When the (10-12) surface of SrCa2O3 (P-3m1) is calculated with HSE06, as a correction to r2SCAN, the HSE06 electron affinity is -0.24 eV and the HSE06 ionization potential of the most stable surface is 4.77 eV.
We ran HSE06, with the vacuum from r2SCAN on the (001) surface of Ba3Er2O5Cl2 (I4/mmm) (remark: 4f levels left out) and found that its HSE06 electron affinity is 1.26 eV and its HSE06 ionization potential of the most stable surface is 6.47 eV.